Simulation summary

Task: estimate the r²SCAN result for DyAl3 (space group P63/mmc).
Answer: bulk modulus 81 GPa